Computed values

Within r²SCAN molecular dynamics, the recoil ejection of WF2 from the surface of initially bare W(110), then modified (added F: 7.1 per nm²) (kick along the outward normal to the group WF2 as a whole with ligands that it shared with its neighbours, which has 10 W-W and 3 F-W bonds to the surface and whose W lies 1.55 Å below the highest atom, 0.85 nm² cell at 0 K, one trajectory after a recoil of 12.25 eV) is found to have a normal kinetic energy of WF2 at 16.32 fs of 10.46 eV, a normal kinetic energy of WF2 at 33.66 fs of 7.99 eV, a normal kinetic energy of WF2 at 54.76 fs of 5.98 eV, a normal kinetic energy of WF2 at 79.75 fs of 4.15 eV, a normal kinetic energy of WF2 at 108.87 fs of 2.54 eV and a normal kinetic energy of WF2 at 141.99 fs of 2.13 eV.